## Na3SiSe4 (P21/c), Na vacancy, site 4e at 0.43 0.61 0.48
r²SCAN+rVV10 with HSE06 band edges results
remark: further charges may be stable
luminescence band width at 300 K for capture of an electron by the defect with charge 0: 0.41 eV

## In7AlAs8 (F-43m), Si on Al's site
DFT-HSE06 results
trap level Et − Ev (0/+1): 0.69 eV
trap depth Ec − Et (0/+1): 0.00 eV

## (101) Hf2NiRuSb2 surface (I-42d), outermost layer HfSb, subsurface Ru, HfSb and Ru, from the bulk band edges
DFT-r2SCAN results
electron affinity (EA): 3.66 eV

## PtO2N2 (R-3m), Cl_O center
r²SCAN+rVV10 with HSE06 band edges results
remark: further charges may be stable
luminescence band width at 300 K for capture of an electron by the defect with charge +1: 0.43 eV

## (01-12) Sr14Al8Ge3 surface (R-3), outermost layer a half layer of Sr, subsurface Al
DFT-r2SCAN results
surface energy γ̄ (mean of top and bottom surfaces): 0.59 J/m²
mean tensile surface stress averaged over in-plane directions: 0.6 N/m

## (11-1) Cu2ZnSiSe3S surface (Cm), outermost layer Cu, subsurface Se, from the bulk band edges
DFT-r2SCAN results
electron affinity (EA): 4.39 eV

## (100) La3NS3 surface (Pnma), outermost layer LaS, subsurface S, from the bulk band edges
DFT-HSE06 results
electron affinity (EA): 3.03 eV

## α-GaN, nearest-neighbor v_Ga–Cd_Ga pair
DFT-r2SCAN results
remark: Cd_Ga–v_Ga can rearrange into a lower defect
binding energy of the complex (energy cost of separating the pair) for Cd_Ga^-1 + v_Ga^-1 -> (Cd_Ga-v_Ga)^-2: -0.25 eV
binding energy of the complex (energy cost of separating the pair) for Cd_Ga^-1 + v_Ga^-2 -> (Cd_Ga-v_Ga)^-3: -0.56 eV

## Y5PdAl4 (P4/mmm), (001) surface, ending in half a plane of Pd over Y
DFT-r2SCAN results
perpendicular relaxation of the outermost palladium atoms away from the slab's central plane: -0.53 Å

## Ba2GeAs2 (P21/c), O_As center, crystallographic site 4e, x/a = 0.24, y/b = 0.6, z/c = 0.66
r²SCAN+rVV10 with HSE06 band edges results
trap level Et − Ev (-1/+1): 0.40 eV
trap depth Ec − Et (-1/+1): 0.52 eV

## SrCa2BiN (P4/mmm), N vacancy
r²SCAN+rVV10 with HSE06 band edges results
remark: further charges may be stable
ZPL energy for hole capture by the +1 charge state: 0.57 eV
relaxation energy for hole capture in charge state +1: 0.20 eV
avg. phonon energy (h⁺ capture at q = +1): 35 meV
lower-bound Huang-Rhys factor for capture of a hole by the defect with charge +1: 5.8
classical barrier for nonradiative hole capture in charge state +1: 0.17 eV
PL peak position for radiative hole capture by the +1 charge state: 0.37 eV

## monoclinic HfO2 (P21/c), S on O's site next to a vacancy of Hf
DFT-HSE06 results
remark: S_O–v_Hf can rearrange into a lower defect
trap level Et − Ev (-4/-2): 3.44 eV
trap depth Ec − Et (-4/-2): 2.25 eV

## GaP, Zn_i migration, zinc-blende, q = +2
CCSD(T) embedded in RPA+ results
remark: The region's orbitals weren't clearly set apart from the rest in both structures, so the two regions may not be alike
ΔEm for three-dimensional migration: 0.66 eV

## HfZrO4 (Pc), Sr on Hf's site, an ordered alloy
DFT-HSE06 results
remark: the host may rearrange around Sr_Hf(+1)
total magnetisation (charge state +1): 1 μB

## wurtz-kesterite Cu2ZnSiS4, Co_Zn center
DFT-HSE06 results
trap level Et − Ev (-1/0): 2.04 eV
trap depth Ec − Et (-1/0): 1.01 eV

## (010) Cd4OS3 surface (Pmn21), outermost layer Cd2S2, subsurface CdO
DFT-r2SCAN results
perpendicular relaxation of the outermost cadmium atoms away from the slab's central plane: -0.49 Å
perpendicular relaxation of the outermost sulfur atoms away from the slab's central plane: 0.17 Å

## Cu2Mg3Cl8 (C2/m)
r²SCAN+rVV10 results
energy per unit area required to peel a layer from the bulk: 14.6 meV Å⁻²
E_exfoliation: 52 meV per atom
IE (monolayer): 5.93 eV
electron affinity of the monolayer: 2.46 eV
out-of-plane distance between a layer's outermost nuclei: 2.91 Å

## c-Si, nearest-neighbor Ni_i–N_Si pair
DFT-HSE06 results
remark: the host may rearrange around N_Si–Ni_i(-1)
total magnetisation (charge state -1): 0 μB

## ferroelectric orthorhombic ZrO2, La_Zr center
DFT-HSE06 results
trap level Et − Ev (0/+1): 0.66 eV
trap depth Ec − Et (0/+1): 4.85 eV
trap level Et − Ev (-1/0): 0.72 eV
trap depth Ec − Et (-1/0): 4.79 eV

## cassiterite (SnO2), Ta_Sn center
DFT-HSE06 results
remark: further charges may be stable
trap depth Ec − Et (0/+1): 0.03 eV

## SrLaRh4 (F-43m), (110) surface, ending in SrLaRh2 over 2 Rh
DFT-r2SCAN results
work function Φ: 2.74 eV

## natrotantite (Na2Ta4O11), (11-20) surface plane, outermost layer 2 O (out of TaO2), subsurface a half layer of O, 2 Ta, 2 O, Ta (out of TaO2) and 2 O, from the bulk band edges
DFT-r2SCAN results
ionization potential: 7.68 eV

## (2-10) Ag(AsF6)2 surface (P-1), outermost layer 2 F (out of Ag(AsF6)2), subsurface AgAs2F10 (out of Ag(AsF6)2) and Ag(AsF6)2
r²SCAN+rVV10 results
local moment on the silver atoms nearest the surface: 0.56 μB

## (100) Sr4Hf3SnO12 surface (P-1), outermost layer 2 O, subsurface O and Sr2HfSn, from the bulk band edges
DFT-r2SCAN results
ionization potential: 6.54 eV

## TiPdGe (P-62m), neutral Ti vacancy, Ti-rich
DFT-r2SCAN results
formation energy of the unrelaxed defect: 2.72 eV
change in net magnetisation: 0.0 μB

## SrMg2Sb2 (P-3m1), hole trapped by its own lattice distortion
r²SCAN+rVV10 results
remark: no self-trapped carrier was found
polaron stabilization energy: 0.00 eV

## BaCa2Ge3O9 (P-1), (010) surface, ending in O over O, Ba, Ge and O, from the bulk band edges
DFT-HSE06 results
electron affinity (EA): 2.46 eV

## Na2LuMoO4(PO4) (Ibca), Mg_Na center, at the defect's most favorable μ limit
r²SCAN with HSE06 band edges results
remark: further charges may be stable
energy of defect formation with the Fermi level at the gap centre: -0.04 eV

## Ba5Pt2O9 (P321), C_O center, crystallographic site 3f, (x, y, z) = (0.15, 0, 0.5)
r²SCAN with HSE06 band edges results
luminescence band width at 300 K for capture of an electron by the defect with charge 0: 0.52 eV

## (0001) Ti5Si surface (R32), outermost layer 3 Ti, subsurface Ti and, on the other side, outermost layer Ti, subsurface Si
DFT-r2SCAN results
surface energy γ̄ (mean of top and bottom surfaces): 2.19 J/m²
mean tensile surface stress averaged over in-plane directions: 2.6 N/m

## Co4Ga (I4/m), (110) surface, ending in half a plane of Ga over Co
DFT-r2SCAN results
surface formation energy: 2.16 J/m²

## TiGeSi (C2/c), neutral v_Ti center, Ti-rich regime
DFT-r2SCAN results
formation energy of the unrelaxed defect: 3.92 eV
change in net magnetisation: 0.0 μB